DFT results

Na2PdH6 (Fm-3m), (111) surface, 8.3 Å film by r²SCAN → ionization energy 5.96 eV
tetragonal Ag4 Sc1 Ti1 (P4/mmm, tetragonal) by HSE06 → density of states within about 0.2 eV of the Fermi level 0.290 states/eV per atom, spin polarisation near the Fermi level 1.98 %, largest spin moment on one atom 0.954 μB
hexagonal Al3 Pd1 Sc3 Si2 (P-62m, hexagonal), (10-10) surface plane, film 17.1 angstroms in thickness by HSE06 (remark: doubtful: it includes the strain energy of another functional's geometry) → surface energy 1.40 J/m2
9R-BaRuO$_{3}$, Se dopant on a Ru site (SeRu) (site 1 of 2), sublattice concentration 1/6 by r²SCAN+SOC → density of states within about 0.4 eV of the Fermi level 0.547 states/eV per atom
tetragonal Co3 Ni2 Si5 (P4/mmm, tetragonal), (110) surface plane, film 3.9 angstroms in thickness by HSE06 (remark: doubtful) → density of states within about 0.2 eV of the Fermi level 0.321 states/eV per atom
hexagonal Ba1 Se3 Ta1 (P6$_{3}$/mmc, hexagonal) by AM05 → density of states within about 0.4 eV of the Fermi level 0.386 states/eV per atom
tetragonal Al1 B2 Rh5 Sc2 (P4/mbm, tetragonal), P dopant on a B site (PB), sublattice concentration 1/8 by HSE06 (remark: doubtful: it includes the strain energy of another functional's geometry) → substitution energy -0.38 eV
monoclinic Te6 V2 Zr1 (C2/m, monoclinic) by LDA → density of states within about 0.2 eV of the Fermi level 0.784 states/eV per atom, spin polarisation near the Fermi level 56.21 %, largest spin moment on one atom 1.210 μB